[r2SCAN+rVV10//rev-vdW-DF2] scission of surface-bound CCCHCHCC into surface-bound CCHCHCC and a carbon adatom on Mo(110) (remark: not checked against measurements): reaction energy with each species adsorbed separately = -0.19 eV
[RPBE//rev-vdW-DF2] the reaction CH3C(CH2)CHC(CH3)CH2O* → CH3C(CH)CHC(CH3)CH2O* + H* on Ru(0001) (remark: not checked against measurements): reaction energy with each species adsorbed separately = -0.54 eV
[optB88-vdW//r2SCAN+rVV10] amorphous SiO2 surface bearing 4.1 OH groups per nm², reaction OH* + CF3COOH → O2CCF3* + H2O, in-plane cell area 1.45 nm² (remark: not checked against measurements; one patch of a glass that a learned potential made; the slab has a lower form): adsorbed-product state energy with respect to the isolated reactants = -0.62 eV, overall energy change of reaction from isolated reactants to isolated products = 0.03 eV, net reaction energy with reactants and products at infinite separation and the surface annealed = -0.14 eV, byproduct desorption energy, E_des = 0.65 eV
[rev-vdW-DF2] H-transfer step from adsorbed CCH2CH2C to the Ir(111) surface, CCH2CH2C* → CCH2CHC* + H* (remark: not checked against measurements): reaction energy with each species adsorbed separately = 0.28 eV
[r2SCAN+rVV10//rev-vdW-DF2] reaction Rh(chd)* → Rh* + chd* on Rh(111), chd: 1,3-cyclohexadiene (remark: this method puts whole depositions too far uphill; the slab's lower magnetic state isn't used): reaction energy with each species adsorbed separately = 0.04 eV